Simulation summary

Q: What does r²SCAN+rVV10 give for monoclinic KBiSn₂F₈ (P2/m)?
A: The enthalpy of formation is -2.58 eV/atom.

Task: estimate the r2SCAN meta-GGA result for iridium-193 Mössbauer spectra of tetragonal IrPtZnAl (P4mm).
Answer: δIS (Ir, rel. to Ir metal) -0.88 mm/s

Q: What does r2SCAN meta-GGA give for YAgGa2Al (I-4m2)?
A: The lightness in the CIE L*a*b* color space is 78, the a* coordinate in CIELAB color space is 0.00, the colour coordinate b* is 0.00 and the CIELAB chroma C* is 0.00.

Task: estimate the HSE06 hybrid DFT result for K4CaNp3O12 (Im-3m).
Answer: calculated electronic band gap 3.66 eV